Relaxed structures from a DFT study of interstitial H near the interface of Al2O3 on 4H-SiC(0001)

They can include metastable forms and reference structures, such as a clean host or a free molecule. Learned potentials proposed many of the starting structures, and made any amorphous part.

A periodic cell (Al50C75H5O81Si75, charge -1), relaxed in r2SCAN:
286
Lattice="11.0974 0 0 -0.4268 11.0892 0 0.2194 0.2714 24.2736" pbc="T T T"
C 8.178 0.776 0.115
C 7.317 3.727 0.211
C 4.286 4.424 0.175
C 6.486 6.643 0.204
C 0.438 8.194 0.2
C 5.583 9.608 0.175
C 0.057 0.074 0.296
C 5.177 1.502 0.316
C 10.342 3.054 0.255
C 3.434 7.51 0.304
C 8.673 8.895 0.268
C 2.592 10.468 0.293
C 2.218 2.322 0.384
C 1.297 5.223 0.386
C 9.467 5.967 0.438
Si 6.486 0.246 0.793
Si 8.609 2.502 0.786
Si 5.615 3.256 0.837
Si 4.745 6.178 0.759
Si 6.889 8.383 0.785
Si 0.465 1.819 0.9
Si 7.733 5.434 0.889
Si 1.703 7.006 0.867
Si 3.927 9.2 0.912
Si 0.875 9.882 0.878
Si 8.998 10.666 0.852
Si 3.496 1.061 0.986
Si 2.644 4.043 1.002
Si 9.916 7.686 0.987
Si 10.708 4.727 1.06
C 6.47 0.286 2.723
C 8.601 2.509 2.727
C 4.739 6.215 2.706
C 6.905 8.426 2.713
C 3.476 1.05 2.832
C 0.497 1.79 2.792
C 5.604 3.258 2.75
C 7.732 5.461 2.784
C 1.751 6.958 2.778
C 9.884 7.697 2.845
C 3.894 9.199 2.787
C 0.916 9.915 2.776
C 9.024 10.657 2.756
C 2.621 4.015 2.851
C 10.72 4.731 2.891
Si 1.76 0.546 3.422
Si 9.869 1.292 3.395
Si 6.894 2.018 3.362
Si 3.916 2.781 3.436
Si 8.996 4.225 3.429
Si 6.02 4.986 3.385
Si 3.049 5.751 3.414
Si 8.161 7.193 3.403
Si 5.187 7.938 3.358
Si 2.188 8.683 3.412
Si 10.3 9.432 3.417
Si 7.316 10.151 3.373
Si 4.347 10.903 3.416
Si 0.913 3.501 3.464
Si 0.062 6.47 3.463
C 1.762 0.549 5.311
C 9.871 1.296 5.297
C 6.883 2.024 5.276
C 3.903 2.773 5.32
C 0.914 3.504 5.339
C 9.007 4.239 5.319
C 6.021 4.991 5.287
C 3.046 5.737 5.309
C 0.059 6.466 5.339
C 8.159 7.204 5.298
C 5.178 7.942 5.272
C 2.189 8.682 5.307
C 10.3 9.434 5.306
C 7.311 10.156 5.278
C 4.329 10.902 5.303
Si 6.462 0.3 5.915
Si 3.472 1.044 5.929
Si 0.481 1.778 5.939
Si 8.581 2.517 5.928
Si 5.615 3.266 5.921
Si 2.623 4.008 5.941
Si 10.72 4.737 5.947
Si 7.729 5.481 5.924
Si 4.753 6.225 5.925
Si 1.767 6.96 5.947
Si 9.867 7.705 5.928
Si 6.88 8.436 5.917
Si 3.901 9.174 5.922
Si 0.911 9.913 5.934
Si 9.013 10.659 5.919
C 6.449 0.299 7.8
C 3.468 1.047 7.811
C 0.483 1.778 7.822
C 8.575 2.521 7.818
C 5.614 3.272 7.809
C 2.619 4.005 7.825
C 10.72 4.737 7.828
C 7.737 5.488 7.807
C 4.751 6.226 7.816
C 1.763 6.952 7.83
C 9.867 7.709 7.804
C 6.874 8.439 7.806
C 3.893 9.177 7.817
C 0.912 9.907 7.817
C 9.009 10.662 7.804
Si 8.143 0.791 8.442
Si 5.18 1.543 8.429
Si 10.286 3.005 8.443
Si 4.33 4.499 8.446
Si 9.442 5.989 8.446
Si 8.58 8.936 8.44
Si 10.725 11.135 8.438
Si 2.195 2.279 8.45
Si 7.314 3.779 8.46
Si 1.332 5.227 8.463
Si 6.461 6.712 8.457
Si 3.469 7.453 8.46
Si 0.476 8.18 8.452
Si 5.598 9.666 8.46
Si 2.614 10.415 8.454
C 8.118 0.787 10.335
C 5.176 1.557 10.299
C 10.27 2.993 10.325
C 4.326 4.495 10.341
C 9.457 6.007 10.314
C 6.465 6.71 10.34
C 0.483 8.169 10.341
C 8.574 8.945 10.315
C 10.727 11.123 10.32
C 2.198 2.286 10.358
C 7.319 3.801 10.375
C 1.326 5.212 10.366
C 3.456 7.45 10.358
C 5.584 9.662 10.363
C 2.611 10.428 10.355
Si 0.475 1.768 10.91
Si 8.552 2.508 10.905
Si 5.617 3.272 10.935
Si 8.996 10.663 10.914
Si 6.403 0.3 10.983
Si 3.487 1.07 10.96
Si 2.621 4.01 10.954
Si 10.687 4.735 10.952
Si 7.786 5.548 11.033
Si 4.765 6.226 10.954
Si 1.75 6.927 10.97
Si 9.858 7.73 10.961
Si 6.873 8.431 10.992
Si 3.878 9.173 10.967
Si 0.907 9.888 10.95
H 0.505 1.724 12.384
H 4.737 6.199 12.444
O 10.575 4.683 12.536
O 9.071 10.752 12.546
O 6.176 0.354 12.611
O 3.621 1.159 12.633
O 8.428 2.441 12.562
O 5.59 3.199 12.604
O 2.755 4.026 12.632
O 1.822 6.884 12.631
O 9.751 7.911 12.611
O 6.906 8.307 12.589
O 3.756 9.269 12.617
O 0.889 9.694 12.589
O 8.003 5.718 12.656
Al 8.112 7.453 13.549
Al 4.249 10.847 13.497
Al 3.974 2.899 13.579
Al 9.352 4.139 13.684
Al 2.003 8.508 13.681
Al 10.172 9.459 13.696
Al 9.56 1.071 13.758
Al 6.895 2.378 13.757
Al 2.532 5.441 13.943
O 10.317 2.647 14.145
O 10.497 11.154 14.397
O 7.952 1.048 14.604
O 5.114 1.938 14.63
O 7.722 3.794 14.575
O 8.698 8.933 14.603
O 2.715 10.181 14.598
O 3.91 4.402 14.726
O 2.864 7.108 14.723
O 0.471 8.784 14.765
O 2.041 1.745 14.854
Al 1.106 11.113 14.885
O 1.242 4.591 14.971
Al 0.69 2.843 15.081
O 9.744 5.251 15.075
O 5.161 10.464 15.137
O 7.607 6.836 15.178
Al 7.891 5.171 15.721
Al 6.681 11.211 15.793
Al 0.111 5.528 16.001
Al 3.829 9.629 16.074
Al 8.157 8.399 16.214
Al 4.732 1.409 16.26
Al 4.41 4.419 16.419
Al 2.821 7.187 16.486
O 0.959 6.926 16.622
Al 0.37 8.657 16.591
O 0.599 10.733 16.619
O 10.971 2.441 16.658
O 6.195 4.399 16.716
O 4.507 8.012 16.812
O 2.295 8.916 16.833
O 6.389 1.423 16.889
O 7.379 10.06 16.9
O 3.475 11.14 17.026
O 4.023 2.798 17.132
O 9.724 8.563 17.114
O 3.199 5.54 17.23
O 8.752 5.07 17.322
Al 0.23 0.992 17.594
O 7.282 7.488 17.587
Al 6.865 2.997 17.68
O 0.284 4.759 17.661
Al 9.977 3.629 17.815
Al 1.921 10.46 17.864
O 8.532 2.581 18.052
Al 5.623 7.727 18.186
O 1.856 1.112 18.405
Al 1.852 5.185 18.407
Al 8.466 6.396 18.508
Al 3.282 2.141 18.59
O 0.577 9.077 18.639
O 9.67 11.23 18.554
Al 7.115 10.301 18.679
Al 9.878 9.03 18.935
O 5.541 9.46 18.881
O 10.636 2.603 19.233
O 2.36 3.574 19.194
O 6.216 3.511 19.342
O 2.728 9.974 19.333
Al 9.146 1.452 19.395
O 5.149 6.363 19.393
O 9.747 7.219 19.403
O 4.613 1.21 19.473
O 7.361 0.803 19.56
H 7.22 6.742 19.629
O 8.188 9.302 19.605
O 1.69 6.437 19.674
Al 4.329 10.484 19.662
O 8.538 5.025 19.834
Al 6.695 5.199 19.912
Al 1.77 8.438 19.853
Al 1.011 2.83 20.113
Al 5.953 2.092 20.425
O 3.318 8.098 20.686
Al 9.516 6.187 20.919
O 1.527 1.362 21.047
Al 4.415 6.842 20.95
O 10.198 9.661 20.977
O 9.625 1.13 21.199
O 0.7 4.168 21.202
Al 1.535 5.808 21.423
Al 8.514 9.131 21.392
O 4.513 10.312 21.427
O 1.36 9.189 21.532
Al 10.741 11.317 21.485
O 4.434 2.564 21.603
O 3.418 5.462 21.616
O -0.012 6.859 21.705
O 8.349 7.33 21.719
O 7.226 2.33 21.791
O 6.528 5.147 21.75
O 5.729 7.833 21.796
O 7.267 10.314 21.969
Al 2.998 1.444 22.123
Al 3.028 9.34 22.055
O 9.324 4.686 22.173
Al 8.259 0.909 22.362
Al 7.711 3.95 22.505
Al 6.904 6.769 22.534
Al -0.011 8.538 22.503
Al 5.74 9.549 22.471
Al 3.949 4.062 22.611
Al 10.906 4.151 22.77
O 2.783 10.977 23.049
O 0.391 0.369 23.145
O 9.358 9.133 23.13
O 2.609 2.815 23.182
O 1.244 5.249 23.233
O 3.565 8.103 23.168
H 5.367 1.768 23.495
H 9.744 6.277 23.626

A periodic cell (Al50C75H5O81Si75, charge -1), relaxed in r2SCAN:
286
Lattice="11.0974 0 0 -0.4268 11.0892 0 0.2194 0.2714 24.2736" pbc="T T T"
C 8.165 0.786 0.13
C 10.309 3.064 0.208
C 7.296 3.73 0.213
C 4.265 4.419 0.165
C 6.468 6.639 0.219
C 0.419 8.19 0.203
C 5.57 9.611 0.178
C 0.03 0.07 0.289
C 5.154 1.494 0.31
C 3.406 7.487 0.264
C 8.659 8.893 0.253
C 2.55 10.456 0.299
C 2.201 2.316 0.362
C 1.276 5.216 0.372
C 9.44 5.962 0.425
Si 6.469 0.247 0.799
Si 8.589 2.506 0.79
Si 5.588 3.25 0.834
Si 4.721 6.169 0.753
Si 6.872 8.385 0.786
Si 0.442 1.821 0.865
Si 7.71 5.432 0.899
Si 1.683 6.996 0.863
Si 3.903 9.187 0.884
Si 0.845 9.877 0.894
Si 8.977 10.664 0.861
Si 3.469 1.051 0.981
Si 2.623 4.034 0.991
Si 10.686 4.721 1.042
Si 9.894 7.682 0.984
C 6.448 0.278 2.724
C 8.581 2.505 2.726
C 5.582 3.249 2.746
C 4.715 6.206 2.699
C 6.884 8.42 2.713
C 3.452 1.039 2.826
C 0.471 1.783 2.768
C 2.599 4.004 2.841
C 7.711 5.453 2.787
C 1.728 6.948 2.772
C 9.859 7.687 2.841
C 3.866 9.184 2.766
C 0.883 9.905 2.784
C 8.996 10.645 2.761
C 10.697 4.721 2.877
Si 1.734 0.539 3.416
Si 9.848 1.283 3.392
Si 6.872 2.009 3.365
Si 3.893 2.769 3.433
Si 8.976 4.216 3.432
Si 5.997 4.976 3.385
Si 3.027 5.739 3.41
Si 8.137 7.185 3.406
Si 5.163 7.928 3.354
Si 2.163 8.672 3.408
Si 10.273 9.421 3.424
Si 7.292 10.142 3.38
Si 4.323 10.89 3.409
Si 0.89 3.491 3.454
Si 0.038 6.458 3.458
C 1.74 0.538 5.306
C 9.85 1.283 5.295
C 6.863 2.011 5.277
C 3.883 2.758 5.317
C 0.893 3.491 5.331
C 8.986 4.226 5.319
C 6 4.977 5.286
C 3.026 5.723 5.305
C 0.037 6.454 5.335
C 8.137 7.191 5.3
C 5.157 7.93 5.269
C 2.169 8.669 5.302
C 10.276 9.42 5.311
C 7.288 10.143 5.283
C 4.307 10.887 5.299
Si 6.44 0.286 5.92
Si 3.451 1.029 5.93
Si 0.461 1.766 5.939
Si 8.56 2.503 5.933
Si 5.594 3.251 5.925
Si 2.603 3.993 5.938
Si 10.7 4.723 5.947
Si 7.708 5.468 5.928
Si 4.733 6.211 5.926
Si 1.746 6.946 5.943
Si 9.845 7.692 5.932
Si 6.858 8.422 5.924
Si 3.879 9.161 5.924
Si 0.89 9.9 5.934
Si 8.99 10.647 5.926
C 6.429 0.281 7.807
C 3.45 1.029 7.814
C 0.464 1.764 7.82
C 8.554 2.503 7.824
C 5.596 3.253 7.812
C 2.603 3.988 7.821
C 10.701 4.722 7.827
C 7.718 5.472 7.811
C 4.735 6.209 7.816
C 1.745 6.936 7.823
C 9.846 7.694 7.807
C 6.856 8.422 7.813
C 3.874 9.161 7.819
C 0.893 9.892 7.816
C 8.988 10.648 7.811
Si 5.163 1.524 8.442
Si 10.266 2.988 8.444
Si 4.313 4.481 8.45
Si 10.706 11.12 8.439
Si 8.12 0.775 8.459
Si 2.177 2.262 8.452
Si 7.294 3.764 8.469
Si 1.316 5.21 8.46
Si 9.423 5.974 8.451
Si 6.444 6.695 8.467
Si 3.45 7.435 8.458
Si 0.458 8.162 8.451
Si 8.562 8.921 8.451
Si 5.579 9.647 8.47
Si 2.595 10.398 8.463
C 5.162 1.534 10.313
C 10.253 2.975 10.324
C 4.313 4.473 10.344
C 9.441 5.991 10.32
C 3.44 7.426 10.349
C 0.465 8.148 10.335
C 8.559 8.931 10.33
C 10.71 11.108 10.317
C 8.094 0.768 10.361
C 2.183 2.268 10.357
C 7.301 3.786 10.383
C 1.315 5.192 10.356
C 6.452 6.69 10.356
C 5.566 9.633 10.373
C 2.593 10.406 10.37
Si 0.46 1.751 10.905
Si 8.533 2.495 10.916
Si 10.68 4.719 10.942
Si 8.985 10.652 10.93
Si 6.372 0.266 11.019
Si 3.473 1.053 10.976
Si 5.601 3.25 10.954
Si 2.607 3.991 10.957
Si 4.744 6.205 10.956
Si 1.735 6.908 10.969
Si 9.846 7.713 10.973
Si 6.86 8.412 11.012
Si 3.858 9.142 10.976
Si 0.882 9.864 10.951
Si 7.775 5.529 11.051
H 0.489 1.708 12.38
H 4.708 6.182 12.447
O 10.587 4.674 12.524
O 6.123 0.265 12.642
O 3.607 1.156 12.637
O 8.418 2.462 12.574
O 5.584 3.177 12.619
O 2.744 4.009 12.632
O 1.816 6.864 12.618
O 9.744 7.897 12.625
O 6.913 8.284 12.61
O 3.738 9.196 12.626
O 0.827 9.652 12.584
O 9.093 10.758 12.561
O 8.014 5.695 12.681
Al 3.919 2.84 13.614
Al 8.139 7.47 13.577
Al 4.202 10.756 13.568
Al 9.348 4.157 13.662
Al 2.039 8.541 13.71
Al 10.235 9.46 13.704
Al 9.592 1.074 13.766
Al 6.894 2.402 13.785
Al 2.553 5.452 13.902
O 10.327 2.665 14.141
O 10.56 11.181 14.401
O 2.653 10.24 14.498
O 7.976 1.05 14.602
O 5.142 1.926 14.64
O 7.746 3.806 14.613
O 8.73 8.971 14.621
O 3.927 4.391 14.729
O 2.856 7.09 14.688
O 2.114 1.841 14.8
O 0.482 8.733 14.799
O 1.262 4.628 14.945
Al 1.186 11.193 14.857
Al 0.724 2.893 15.028
O 9.782 5.28 15.046
O 7.659 6.874 15.249
O 5.197 10.406 15.248
Al 7.962 5.185 15.744
Al 6.738 11.2 15.803
Al 0.16 5.578 15.976
Al 8.185 8.454 16.234
Al 4.78 1.404 16.264
Al 4.465 4.428 16.408
Al 2.895 7.163 16.434
O 11.046 2.423 16.616
O 1.027 6.959 16.649
O 4.663 7.677 16.636
Al 0.403 8.667 16.617
Al 4.242 9.541 16.563
O 0.693 10.721 16.594
O 6.27 4.437 16.763
O 6.443 1.419 16.883
O 7.431 10.069 16.948
O 2.56 8.89 16.959
O 3.491 11.195 17.031
O 4.118 2.813 17.156
O 9.737 8.503 17.152
O 8.942 5.116 17.314
O 3.254 5.524 17.26
Al 0.324 0.983 17.558
O 0.385 4.757 17.628
Al 6.907 2.976 17.674
Al 10.098 3.607 17.721
O 7.348 7.464 17.721
Al 2.009 10.491 17.852
O 8.604 2.653 17.995
Al 5.647 7.615 18.078
O 5.223 9.464 18.232
O 1.901 1.159 18.388
Al 1.921 5.186 18.422
Al 8.707 6.521 18.36
Al 3.372 2.119 18.603
O 0.623 9.095 18.569
O 9.79 11.231 18.559
Al 6.924 10.312 18.756
Al 9.909 9.178 18.956
O 10.678 2.641 19.202
O 2.437 3.577 19.219
Al 9.202 1.472 19.335
O 6.221 3.475 19.342
O 9.838 7.312 19.44
O 2.687 10.105 19.417
O 7.441 0.942 19.483
O 4.677 1.153 19.493
O 5.391 6.453 19.505
O 8.166 9.372 19.586
O 1.735 6.468 19.696
Al 4.385 10.352 19.748
O 8.176 5.527 19.75
Al 1.836 8.458 19.783
Al 6.519 5.119 19.941
Al 1.061 2.834 20.092
H 5.969 10.116 20.147
Al 6.018 2.016 20.392
O 3.491 8.224 20.517
Al 9.433 6.31 20.916
O 10.212 9.717 20.945
Al 4.433 6.919 21.043
O 1.53 1.369 21.057
O 9.634 1.196 21.168
O 0.694 4.181 21.171
Al 1.504 5.824 21.424
Al 8.506 9.209 21.38
Al 11.155 0.29 21.469
O 1.372 8.977 21.493
O 4.443 2.572 21.588
O 3.433 5.498 21.596
O 4.378 10.395 21.6
O 8.259 7.414 21.678
O 7.223 2.346 21.8
O 6.463 5.164 21.775
O 11 6.812 21.755
O 5.717 7.912 21.869
O 9.246 4.693 22.015
O 7.299 10.392 22.016
Al 3.04 1.424 22.099
Al 2.977 9.342 22.079
Al 8.302 0.97 22.38
Al 7.658 3.963 22.519
Al -0.026 8.506 22.515
Al 5.743 9.652 22.47
Al 3.94 4.063 22.591
Al 6.879 6.809 22.562
Al 10.845 4.199 22.711
O 0.247 0.306 23.14
O 3.462 7.998 23.104
O 9.35 9.098 23.113
O 2.584 10.958 23.073
O 2.622 2.796 23.165
O 1.238 5.238 23.215
H 5.352 1.762 23.489
H 9.711 6.279 23.611

A periodic cell (Al50C75H5O81Si75, charge +1), relaxed in r2SCAN:
286
Lattice="11.0974 0 0 -0.4268 11.0892 0 0.2194 0.2714 24.2736" pbc="T T T"
C 8.161 0.803 0.109
C 10.312 3.079 0.226
C 7.295 3.746 0.207
C 4.248 4.444 0.194
C 6.466 6.655 0.242
C 0.43 8.208 0.204
C 5.577 9.631 0.184
C 0.05 0.1 0.299
C 5.152 1.517 0.314
C 3.418 7.512 0.267
C 8.668 8.915 0.276
C 2.575 10.476 0.293
C 2.179 2.338 0.418
C 1.276 5.236 0.381
C 9.443 5.978 0.426
Si 6.469 0.268 0.804
Si 8.589 2.522 0.791
Si 5.585 3.27 0.839
Si 4.72 6.192 0.777
Si 6.878 8.399 0.801
Si 8.986 10.688 0.85
Si 0.431 1.841 0.918
Si 7.715 5.447 0.908
Si 1.693 7.016 0.866
Si 3.912 9.205 0.9
Si 0.858 9.897 0.888
Si 3.473 1.072 0.994
Si 2.612 4.056 1.035
Si 9.904 7.696 0.99
Si 10.687 4.74 1.055
C 6.453 0.295 2.723
C 8.582 2.518 2.726
C 5.583 3.266 2.747
C 4.718 6.222 2.712
C 6.892 8.435 2.718
C 3.454 1.056 2.834
C 0.469 1.802 2.802
C 7.716 5.465 2.792
C 1.735 6.963 2.774
C 9.868 7.701 2.843
C 3.875 9.199 2.774
C 0.897 9.922 2.778
C 9.008 10.669 2.751
C 2.599 4.023 2.87
C 10.702 4.737 2.886
Si 1.737 0.553 3.426
Si 9.847 1.299 3.404
Si 6.875 2.026 3.365
Si 3.897 2.785 3.443
Si 8.98 4.23 3.436
Si 6.001 4.991 3.39
Si 3.03 5.758 3.426
Si 8.146 7.198 3.409
Si 5.17 7.943 3.361
Si 2.17 8.686 3.41
Si 10.281 9.437 3.418
Si 7.301 10.16 3.376
Si 4.328 10.905 3.412
Si 0.89 3.509 3.476
Si 0.045 6.474 3.463
C 1.743 0.546 5.313
C 9.851 1.293 5.303
C 6.866 2.023 5.276
C 3.886 2.77 5.324
C 0.894 3.504 5.348
C 8.991 4.237 5.323
C 6.004 4.987 5.29
C 3.028 5.736 5.317
C 0.04 6.464 5.339
C 8.143 7.2 5.301
C 5.161 7.939 5.271
C 2.171 8.678 5.303
C 10.281 9.43 5.306
C 7.294 10.154 5.277
C 4.311 10.898 5.3
Si 6.445 0.297 5.912
Si 3.455 1.039 5.929
Si 0.464 1.775 5.943
Si 8.563 2.514 5.932
Si 5.598 3.261 5.925
Si 2.606 4.004 5.947
Si 7.712 5.476 5.929
Si 4.736 6.219 5.926
Si 1.746 6.956 5.948
Si 9.849 7.701 5.93
Si 6.864 8.432 5.915
Si 3.881 9.168 5.918
Si 0.892 9.906 5.932
Si 8.995 10.655 5.921
Si 10.702 4.735 5.953
C 6.434 0.288 7.8
C 3.453 1.035 7.813
C 0.469 1.768 7.826
C 8.559 2.512 7.822
C 5.599 3.259 7.814
C 2.606 3.993 7.834
C 10.703 4.73 7.837
C 7.72 5.478 7.816
C 4.735 6.211 7.816
C 1.74 6.939 7.832
C 9.847 7.698 7.811
C 6.858 8.427 7.805
C 3.872 9.162 7.812
C 0.892 9.891 7.817
C 8.992 10.65 7.808
Si 8.129 0.782 8.439
Si 5.166 1.53 8.428
Si 10.272 2.995 8.441
Si 3.448 7.432 8.445
Si 8.561 8.922 8.441
Si 5.579 9.65 8.443
Si 2.593 10.402 8.444
Si 10.711 11.123 8.431
Si 2.182 2.266 8.454
Si 7.297 3.766 8.463
Si 4.318 4.483 8.453
Si 1.318 5.212 8.468
Si 9.423 5.98 8.452
Si 6.441 6.702 8.455
Si 0.455 8.164 8.456
C 8.109 0.774 10.341
C 5.168 1.533 10.304
C 10.263 2.978 10.324
C 9.435 5.993 10.331
C 6.443 6.697 10.347
C 3.431 7.413 10.336
C 8.55 8.927 10.329
C 5.557 9.635 10.344
C 2.587 10.406 10.349
C 10.715 11.104 10.313
C 2.191 2.263 10.372
C 7.306 3.781 10.386
C 4.321 4.467 10.355
C 1.317 5.185 10.377
C 0.457 8.143 10.36
Si 0.463 1.748 10.899
Si 8.55 2.498 10.906
Si 10.676 4.719 10.948
Si 4.741 6.204 10.949
Si 3.843 9.13 10.92
Si 0.886 9.866 10.943
Si 8.989 10.648 10.896
Si 6.394 0.268 10.955
Si 3.481 1.042 10.956
Si 5.611 3.242 10.955
Si 2.619 3.984 10.972
Si 7.756 5.527 11.024
Si 1.735 6.898 10.972
Si 9.83 7.712 10.98
Si 6.839 8.42 10.984
H 0.478 1.687 12.375
H 4.702 6.193 12.444
O 10.559 4.687 12.533
O 9.099 10.731 12.537
O 6.194 0.242 12.592
O 3.651 1.099 12.639
O 8.477 2.454 12.576
O 5.612 3.133 12.628
O 1.822 6.849 12.639
O 6.858 8.327 12.605
O 3.687 9.18 12.566
O 0.839 9.655 12.594
O 2.785 3.989 12.655
O 7.932 5.718 12.659
O 9.679 7.912 12.663
Al 4.214 10.726 13.398
Al 8.057 7.377 13.486
Al 3.996 2.83 13.625
Al 9.634 1.083 13.711
Al 9.394 4.071 13.681
Al 1.978 8.46 13.669
Al 10.206 9.475 13.65
Al 6.932 2.327 13.802
Al 2.604 5.425 13.926
O 10.389 2.629 14.141
O 10.552 11.144 14.378
O 7.992 0.916 14.507
O 7.786 3.746 14.622
O 8.44 9.157 14.573
O 2.703 10.146 14.551
O 5.234 1.905 14.681
O 3.982 4.383 14.743
O 2.906 7.098 14.724
O 2.134 1.785 14.79
O 0.404 8.685 14.772
O 5.235 10.134 14.831
Al 7.037 10.355 14.803
Al 1.174 11.16 14.84
Al 0.769 2.861 15.047
O 1.312 4.596 14.968
O 9.815 5.193 15.072
O 7.769 6.856 15.214
Al 8.021 5.137 15.739
Al 3.925 9.551 15.946
Al 0.185 5.524 15.992
Al 4.904 1.429 16.309
Al 8.156 8.382 16.258
Al 4.498 4.431 16.425
Al 2.899 7.172 16.488
O 11.036 2.405 16.614
Al 0.429 8.642 16.613
O 7.229 9.972 16.59
O 0.704 10.747 16.569
O 1.034 6.906 16.668
O 6.297 4.416 16.783
O 4.602 7.981 16.796
O 2.389 8.906 16.799
O 3.663 11.083 16.895
O 4.126 2.812 17.144
O 9.729 8.531 17.097
O 6.421 1.417 17.196
O 8.935 5.092 17.333
O 3.303 5.552 17.274
Al 0.37 0.995 17.595
Al 10.106 3.573 17.745
O 0.388 4.724 17.655
O 7.339 7.468 17.703
Al 2.081 10.497 17.75
Al 6.913 3.051 17.809
Al 6.604 10.957 17.908
O 8.594 2.682 18.169
Al 5.698 7.912 18.2
O 2.019 1.143 18.299
Al 1.916 5.233 18.417
Al 8.681 6.504 18.371
Al 3.36 2.21 18.605
O 0.624 9.059 18.565
O 9.862 11.153 18.563
O 5.537 9.687 18.702
Al 9.935 9.173 18.943
O 10.77 2.52 19.148
O 2.432 3.618 19.226
Al 9.258 1.376 19.349
O 2.726 10.082 19.311
O 7.665 0.575 19.378
O 6.139 3.56 19.428
O 9.828 7.311 19.423
O 4.672 1.256 19.532
O 5.405 6.578 19.528
H 7.783 10.172 19.648
O 1.729 6.495 19.686
O 8.201 9.269 19.68
Al 4.34 10.502 19.715
O 8.163 5.546 19.771
Al 1.826 8.483 19.794
Al 6.492 5.231 19.97
Al 1.06 2.882 20.113
O 3.457 8.234 20.549
Al 5.715 2.283 20.618
Al 9.453 6.319 20.927
O 1.52 1.391 21.017
O 10.242 9.735 20.994
Al 4.435 6.966 21.077
O 9.629 1.21 21.195
O 0.674 4.219 21.166
Al 1.498 5.867 21.422
Al 11.155 0.306 21.501
O 1.409 9.087 21.5
Al 8.567 9.175 21.481
O 4.55 10.37 21.463
O 3.411 5.548 21.605
O 4.292 2.662 21.654
O 11.031 6.871 21.738
O 7.145 2.349 21.769
O 6.462 5.188 21.793
O 8.31 7.397 21.762
O 5.758 7.921 21.874
O 9.261 4.694 22.01
Al 3.053 9.367 22.043
O 7.307 10.378 21.967
Al 2.876 1.467 22.2
Al 8.254 0.97 22.361
Al 7.665 3.982 22.518
Al 0.03 8.552 22.523
Al 5.791 9.633 22.5
Al 6.891 6.809 22.6
Al 3.819 4.152 22.671
Al 10.854 4.205 22.736
O 2.757 10.98 23.038
O 0.456 0.449 23.147
O 3.519 8.043 23.103
O 9.393 9.184 23.143
O 2.511 2.86 23.215
O 1.242 5.264 23.215
H 5.337 1.772 23.495
H 9.716 6.295 23.612
